- monoclinic HfNbSe4 (space group P2/m), external pressure of 3 GPa: r2SCAN+D3(BJ) lattice constant a 5.957 Å, lattice constant b 3.553 Å, lattice constant c 6.181 Å, density 7.454 g/cm³, mean distance to the nearest neighbour 2.600 Å, shortest distance from Se to its first shell of neighbours 2.593 Å